HSE06 on r²SCAN+rVV10 geometries run on tetragonal (P42/nmc) ZrO2 with Y on 6.25% of the cation sites and Ta on 6.25% of the cation sites, clamped to the polar phase's (001) plane at -2% biaxial strain, in its own lowest orientation, one quasi-random Zr28Y2Ta2O64 cell (remark: not checked against measurements) finished: E_HOMO − E_HOMO(polar Pca2_1 film), anion-aligned = -0.09 eV, E_CBM − E_CBM(polar Pca21 film), aligned at the anions = 0.09 eV
HSE06 on r²SCAN+rVV10 geometries run on P21/c HfO2 with 3.12% of the cations replaced by Sr, charge-balanced by O vacancies at 1.56% site concentration, clamped to the polar phase's (111) plane at -1% biaxial strain, in its own lowest orientation, one quasi-random Hf31SrO63 cell (remark: not checked against measurements; the monoclinic phase is strongly distorted) finished: E_HOMO − E_HOMO(polar Pca2_1 film), anion-aligned = 0.00 eV, E_CBM − E_CBM(polar Pca21 film), aligned at the anions = 0.18 eV
HSE06 on r²SCAN+rVV10 geometries run on ZrO2 + 3.12 at.% Sr (cation basis), orthorhombic Pbca, antipolar, with 1.56% of O sites empty to balance the dopant charge, clamped to the polar phase's (111) plane at -1% biaxial strain, in its own lowest orientation, one quasi-random Zr31SrO63 cell (remark: not checked against measurements) finished: E_HOMO − E_HOMO(polar Pca2_1 film), anion-aligned = -0.12 eV, E_CBM − E_CBM(polar Pca21 film), aligned at the anions = 0.18 eV
HSE06 on r²SCAN+rVV10 geometries run on charge-compensated Ba-doped tetragonal ZrO2 (P42/nmc) with Ba on 3.12% of cation sites and vacancies on 1.56% of O sites, clamped to the polar phase's (001) plane at +1% biaxial strain, in its own lowest orientation, one quasi-random Zr31BaO63 cell (remark: not checked against measurements; the tetragonal cell is distorted, and is tetragonal only on average) finished: E_HOMO − E_HOMO(polar Pca2_1 film), anion-aligned = -0.05 eV, E_CBM − E_CBM(polar Pca21 film), aligned at the anions = 0.28 eV
HSE06 on r²SCAN+rVV10 geometries run on P21/c Hf0.5Zr0.5O2 with 6.25% of the cations replaced by Gd, charge-balanced by O vacancies at 1.56% site concentration, clamped to the polar phase's (111) plane at +3% biaxial strain, in its own lowest orientation, one quasi-random Hf15Zr15Gd2O63 cell (remark: not checked against measurements; 4f levels left out) finished: E_HOMO − E_HOMO(polar Pca2_1 film), anion-aligned = -0.12 eV, E_CBM − E_CBM(polar Pca21 film), aligned at the anions = 0.28 eV
HSE06 on r²SCAN+rVV10 geometries run on antipolar orthorhombic (Pbca) Hf0.5Zr0.5O2 with Al on 6.25% of the cation sites and compensating vacancies on 1.56% of the O sites, clamped to the polar phase's (111) plane at +2% biaxial strain, in its own lowest orientation, one quasi-random Hf15Zr15Al2O63 cell (remark: not checked against measurements) finished: E_HOMO − E_HOMO(polar Pca2_1 film), anion-aligned = -0.05 eV, E_CBM − E_CBM(polar Pca21 film), aligned at the anions = 0.25 eV
HSE06 on r²SCAN+rVV10 geometries run on m-ZrO2 (P21/c), clamped to the polar phase's (111) plane at +2% biaxial strain, in its own lowest orientation (remark: not checked against measurements) finished: E_HOMO − E_HOMO(polar Pca2_1 film), anion-aligned = -0.21 eV, E_CBM − E_CBM(polar Pca21 film), aligned at the anions = -0.20 eV
HSE06 on r²SCAN+rVV10 geometries run on tetragonal (P42/nmc) HfO2 with Al on 6.25% of the cation sites and compensating vacancies on 1.56% of the O sites, clamped to the polar phase's (001) plane at -2% biaxial strain, in its own lowest orientation, one quasi-random Hf30Al2O63 cell (remark: not checked against measurements; the tetragonal cell is distorted, and is tetragonal only on average) finished: E_HOMO − E_HOMO(polar Pca2_1 film), anion-aligned = -0.13 eV, E_CBM − E_CBM(polar Pca21 film), aligned at the anions = 0.21 eV